Simulation summary

crystal  symmetry  system  functional  result  experiment
La6P5S  C2/m  -  DFT-r2SCAN  smallest interatomic separation 2.992 Å  -
MoRh2  Pnma  (001) surface, 4.1 Å film  BEEF-vdW  calculated band gap 0.00 eV  bulk MoRh2 (ε, hexagonal, P63/mmc): band gap = 0 eV (a metal, no gap)